First-principles data

PBEsol+U run on CaNi₄O₈ (R3̄m) finished: calculated energy separation between the highest filled and lowest empty states = 0.232 eV
SOGGA run on CoO₈Sr₄Ti (Cmmm), neutral O interstitial, 28-atom supercell finished: calculated energy separation between the highest filled and lowest empty states = 0.000 eV
hybrid DFT (HSE06) run on AsGa₂P (R3), Hg substituting for Ga (site 3 of 4), dopant: Hg, 6.25% finished: calculated energy separation between the highest filled and lowest empty states = 0.000 eV
GW (G₀W₀@r2SCAN) run on orthorhombic CaTiO3 (Pnma), Cu substituting for Ca, 1 in 8 finished: calculated energy separation between the highest filled and lowest empty states = 2.981 eV
GW (G₀W₀@r2SCAN) run on O₂Si (C2/m), N substituting for O (site 2 of 8), site fraction 1/24 finished: calculated energy separation between the highest filled and lowest empty states = 4.825 eV
DFT (LDA) run on BiGeSbTe₄ (P2), neutral Bi-on-Te antisite (next to 1 Bi, 1 Ge and 2 Sb), 28-atom supercell finished: calculated energy separation between the highest filled and lowest empty states = 0.000 eV
DFT (LDA) run on ScIn6GaN8 (Pm), neutral In interstitial, 32-atom cell finished: calculated energy separation between the highest filled and lowest empty states = 0.000 eV
DFT (r2SCAN) run on Si₇Sn₅ (Pmm2), Co substituting for Si (site 3 of 7), site fraction 1/14 finished: calculated energy separation between the highest filled and lowest empty states = 0.000 eV
DD-r2SCANH run on high-pressure clinoenstatite (MgO₃Si) (C2/c), H substituting for O (4-fold site), site fraction 1/24 finished: calculated energy separation between the highest filled and lowest empty states = 4.425 eV, total magnetic moment per cell = 1 Bohr magnetons, largest on-site spin moment = 0.130 Bohr magnetons
DFT (PBEsol) run on NO₂SrTa (Pm), neutral vacant Ta site (next to 3 N and 3 O), 30-atom supercell finished: calculated energy separation between the highest filled and lowest empty states = 0.259 eV
DFT (PBEsol) run on HfSe (I4₁md), I substituting for Se, site fraction 1/18 finished: calculated energy separation between the highest filled and lowest empty states = 0.000 eV
WC run on In7AlAs8 (Pmm2) finished: calculated energy separation between the highest filled and lowest empty states = 0.026 eV
DFT (LDA) run on Sn2Pt2S3Se5 (P3m1) finished: calculated energy separation between the highest filled and lowest empty states = 0.000 eV
WC run on Ta2RuSi2 (C2/m), neutral Ta vacancy, 30-atom cell finished: calculated energy separation between the highest filled and lowest empty states = 0.000 eV
hybrid DFT (HSE06) run on Ga₃In₄Sb₇ (R3), Se substituting for Sb (site 2 of 3), site fraction 1/14 finished: calculated energy separation between the highest filled and lowest empty states = 0.000 eV
r2SCAN+D3(BJ) run on HfPdSi (Pnma), Zr substituting for Hf, site fraction 1/16 finished: calculated energy separation between the highest filled and lowest empty states = 0.000 eV